{"compound": "VMoAs4", "space_group": "Cm", "system": "(0 1 0)-oriented surface, 9.8 Å film", "method": "DFT-LDA", "calculated E_gap [eV]": 0.00}